Simulation summary

Compound & Symmetry & System & Functional & Remark & Result \\
\hline
ScSi & Cmcm & Sc lattice sites left vacant at random, concentration 12% on the scandium sublattice, 6.2 per 100 sites overall & DFT-PBEsol & - & density 3.19 g/cm³; volume change from the perfect crystal with as many sites (uncertain by 0.5 points or more) -0.7 % \\
tetragonal (P42/nmc) HfO2 with Al on 6.25% of the cation sites and Ta on 6.25% of the cation sites & - & clamped to the polar phase's (001) plane at 0% biaxial strain, in its own lowest orientation, one quasi-random Hf28Al2Ta2O64 cell & r2SCAN+rVV10 & the tetragonal cell is distorted, and is tetragonal only on average & density 10.103 g/cm³; effective polar phonon frequency 279 cm-1 \\
monoclinic (P21/c) Hf0.5Zr0.5O2 with Ti on 6.25% of the cation sites & - & clamped to the polar phase's (001) plane at +2% biaxial strain, in its own lowest orientation, one quasi-random Hf15Zr15Ti2O64 cell & r2SCAN+rVV10 & - & density 7.764 g/cm³; effective polar phonon frequency 341 cm-1 \\
MoSi2 & I4/mmm & N atoms randomly occupying interstitial sites, concentration of 3.2 per 100 host sites & DFT-PBEsol & - & density 6.26 g/cm³; volume change from the perfect crystal with as many sites (uncertain by 0.5 points or more) 2.2 % \\